Computed values

Crystal, Theory, Remark, Result
"Ti2InN(0001)/AuSn(0001) interface, lattice match 2", r2SCAN+rVV10, -, W_sep 3.61 J/m^2; minimum interfacial distance 2.68 angstrom; work function of Ti2InN minus that of AuSn 0.433 eV
AlGaAs2(100) [zincblende (110)]/lutetium nitride (100) interface, r2SCAN+rVV10, -, W_sep 0.825 J/m^2; minimum interfacial distance 1.95 angstrom; interface dipole potential 2.11 eV
"P-6m2 WC(10-10) on P-4m2 AlInAs2(001) [zincblende (100)], fit 3", r2SCAN+rVV10, this method failed a lab check: work of separation, W_sep 0.818 J/m^2
Pm-3m Ni3Ge(110) on C2/c YNbO4(010), r2SCAN+rVV10, this method failed a lab check: work of separation, W_sep 1.51 J/m^2